Calculated properties

Formula, Space group, System, Method, Remark, Result
(011)-oriented Cs3MnO3 surface, No. 2, "Cs-terminated, with Cs and Cs beneath", r²SCAN+U, "The ionisation energy lies outside the usual range, so it may be wrong", change in distance of the outermost Cs atoms from the slab midplane on relaxation 0.00 Å
(110)-oriented FeCr2Se4 surface, No. 12, "Se-terminated, with Cr beneath", r2SCAN, -, change in distance of the outermost Se atoms from the slab midplane on relaxation 0.00 Å
(111)-oriented B2 YAg surface, -, "terminated by half a layer of Ag, with Y beneath", r2SCAN, -, change in distance of the outermost Ag atoms from the slab midplane on relaxation -0.38 Å
BaMn2O(PO4)2, C2, "(10-1) surface, ending in O over O and O", r²SCAN+U, -, change in distance of the outermost O atoms from the slab midplane on relaxation -0.41 Å
(130)-oriented Cr3CAs surface, No. 63, "As-terminated, with 3 Cr beneath", r2SCAN, -, change in distance of the outermost As atoms from the slab midplane on relaxation 0.17 Å
(010)-oriented La2AgSi2 surface, No. 12, "La2AgSi2-terminated, with La2AgSi2 beneath", r2SCAN, -, change in distance of the outermost Ag atoms from the slab midplane on relaxation -0.04 Å
(10-11)-oriented TiMoC2 surface, No. 166, "terminated by half a layer of Ti, with C beneath", r2SCAN, -, change in distance of the outermost Ti atoms from the slab midplane on relaxation -0.15 Å
(10-1)-oriented CuAuSe4 surface, No. 11, "Se-terminated, with 2 Se beneath", r2SCAN, -, change in distance of the outermost Se atoms from the slab midplane on relaxation 0.03 Å
(11-1)-oriented CaNb(PO4)2 surface, No. 12, "terminated by half a layer of CaO2, with O beneath", r2SCAN, -, change in distance of the outermost Ca atoms from the slab midplane on relaxation -0.69 Å
(11-1)-oriented Ta5Se8 surface, No. 12, "Se-terminated, with Se and TaSe2 beneath", r2SCAN, -, change in distance of the outermost Se atoms from the slab midplane on relaxation 0.03 Å
(112)-oriented CaBe2Ge2-type LaNi2As2 surface, -, "NiAs-terminated, with La2Ni2As2 beneath", r2SCAN, -, change in distance of the outermost As atoms from the slab midplane on relaxation -0.14 Å; change in distance of the outermost Ni atoms from the slab midplane on relaxation -0.43 Å
K2CuNbS4, Fddd, "(011) surface, ending in K over S", r²SCAN+rVV10, -, change in distance of the outermost K atoms from the slab midplane on relaxation -0.24 Å
CaNi2Al8, Pbam, "(100) surface, ending in Al over CaNiAl3", r2SCAN, -, change in distance of the outermost Al atoms from the slab midplane on relaxation -0.17 Å
(102)-oriented BaLa2CoS5 surface, No. 140, "La-terminated, with S beneath", r2SCAN, -, change in distance of the outermost La atoms from the slab midplane on relaxation -0.31 Å
(100)-oriented trinickel boride surface, No. 62, "Ni-terminated, with B beneath", r2SCAN, -, change in distance of the outermost Ni atoms from the slab midplane on relaxation -0.23 Å
LiTaF6, R-3, "(11-26) surface, ending in half a plane of F over F, half a plane of F and LiTa", r2SCAN, -, change in distance of the outermost F atoms from the slab midplane on relaxation 0.14 Å
(10-10)-oriented BaAu2 surface, No. 191, "Au-terminated, with Ba beneath", r2SCAN, -, change in distance of the outermost Au atoms from the slab midplane on relaxation -0.10 Å
Sr3MoO6, R-3, "(01-12) surface, ending in Sr over 2 O and Sr", r2SCAN, -, change in distance of the outermost Sr atoms from the slab midplane on relaxation -0.59 Å
(0001)-oriented scandium trialuminide surface, No. 166, "ScAl3-terminated, with ScAl3 beneath", r2SCAN, -, change in distance of the outermost Sc atoms from the slab midplane on relaxation -0.01 Å; change in distance of the outermost Al atoms from the slab midplane on relaxation 0.16 Å
(100)-oriented CrSnO4 surface, No. 65, "O-terminated, with CrSnO2 beneath", r2SCAN, -, change in distance of the outermost O atoms from the slab midplane on relaxation 0.08 Å
(310)-oriented Zr8C2N3 surface, No. 12, "Zr-terminated, with half a layer of Zr and N beneath", r2SCAN, -, change in distance of the outermost Zr atoms from the slab midplane on relaxation -0.28 Å
(11-20)-oriented La3ScO6 surface, No. 148, "terminated by half a layer of La, with O beneath", r2SCAN, -, change in distance of the outermost La atoms from the slab midplane on relaxation -0.28 Å
(100)-oriented ScPdPtGa surface, No. 216, "terminated by half a layer of PdPt, with ScGa beneath", r2SCAN, -, change in distance of the outermost Pd atoms from the slab midplane on relaxation -0.19 Å; change in distance of the outermost Pt atoms from the slab midplane on relaxation -0.24 Å
(201)-oriented La2Pd2Bi surface, No. 127, "Pd-terminated, with La beneath", r²SCAN+rVV10, -, change in distance of the outermost Pd atoms from the slab midplane on relaxation -0.38 Å